KNiCrF6 in F-43m, #216 by PBE => net magnetization 0.56 μ_B/atom
ReGeAs in C2/m, #12 by r2SCAN => net magnetization 0.00 μ_B/atom
Er5C2N2 in C2/m, #12 by LDA (remark: 4f moments left out) => net magnetization 0.00 μ_B/atom
CaCoPt2Si2 in Cmmm by r2SCAN => net magnetization 0.00 μ_B/atom
Zr4AsP3 in P-3m1, #164 by r2SCAN => net magnetization 0.00 μ_B/atom
RbMn2O3 in C2221, #20 by r2SCAN+U => net magnetization 0.00 μ_B/atom
AlCr3S6 in Imm2, #44 by r2SCAN (remark: the magnetic order is undecided) => net magnetization 0.30 μ_B/atom
Ba3WO6 (tribarium tungstate) in Fm-3m, #225 by r2SCAN => net magnetization 0.00 μ_B/atom
RbTi2OTe2 in P4/mmm, #123 by r2SCAN+rVV10 => net magnetization 0.00 μ_B/atom
ScTa4N5 in R-3m by r2SCAN => net magnetization 0.00 μ_B/atom
NaCrPO4 in P21/m, #11 by r2SCAN+U+rVV10 => net magnetization 0.00 μ_B/atom
LaPdSi in P63/mmc, #194 by r2SCAN => net magnetization 0.00 μ_B/atom
CaAlGeH in P4/nmm by r2SCAN+rVV10 => net magnetization 0.00 μ_B/atom
Cs4HfTe4 in P-43m, #215 by r2SCAN+rVV10 => net magnetization 0.00 μ_B/atom
Bi2O3 in R-3c by rev-vdW-DF2 => net magnetization 0.00 μ_B/atom
HfFeSb in F-43m, #216 by PBE => net magnetization 0.33 μ_B/atom
(PH4)(HF2) in P-421m, #113 by r2SCAN => net magnetization 0.00 μ_B/atom
LiEu4InN2 in P-6m2 by r2SCAN => net magnetization 3.61 μ_B/atom
RbBeSbF6 in P21, #4 by r2SCAN => net magnetization 0.00 μ_B/atom
LiPO3 (lithium metaphosphate) in I-42d, #122 by r2SCAN => net magnetization 0.00 μ_B/atom
Li3AgGe in R3m, #160 by r2SCAN+rVV10 => net magnetization 0.00 μ_B/atom
ScBeB in P63/mmc by r2SCAN => net magnetization 0.00 μ_B/atom
SbAs2 in P-3m1, #164 by r2SCAN => net magnetization 0.00 μ_B/atom
wurtzite mercury sulfide by r2SCAN => net magnetization 0.00 μ_B/atom
α-V2O5 in Pmmn by PBEsol => net magnetization 0.00 μ_B/atom
V3PtC in Pm-3m by r2SCAN => net magnetization 0.00 μ_B/atom
Sc2Ni2Sn in P4/mbm, #127 by r2SCAN => net magnetization 0.00 μ_B/atom
Ba2ScReO6 in Fm-3m, #225 by r2SCAN => net magnetization 0.00 μ_B/atom
antiperovskite Co3SnC by r2SCAN => net magnetization 0.58 μ_B/atom
FrIF in R-3m, #166 by r2SCAN+rVV10 => net magnetization 0.00 μ_B/atom
KAgSe in I4/mmm, #139 by PBE => net magnetization 0.00 μ_B/atom
MnGeTe2 in R-3m, #166 by r2SCAN+rVV10 => net magnetization 0.00 μ_B/atom